DFT results

transition-state theory on optB88-vdW//r2SCAN+rVV10 (no better than guessing on published processes) gives the initial uptake of bis(cyclopentadienyl)cobalt after the inhibitor bis(dimethylamino)dimethylsilane (100 Pa; a layer with a one-molecule gap in each cell wherever it stays) on bare Cu(111) as against amorphous SiO2 with 4.1 × 10¹⁴ OH/cm² (precursor at 10 Pa) (remark: r2SCAN+rVV10 missed its lab check on sticking probabilities; first steps on ideal surfaces, not a film's selectivity; one patch of a glass that a learned potential made; the slab has a lower form; this approach missed its lab check on selectivity; uptake on Cu(111) may be too high; uptake on SiO2 is rough) a log10[uptake rate on Cu(111) / uptake rate on SiO2] at 150 °C of 4.1, a log10[uptake rate on Cu(111) / uptake rate on SiO2] at 250 °C of 3.3 and a log10[uptake rate on Cu(111) / uptake rate on SiO2] at 350 °C of 2.7.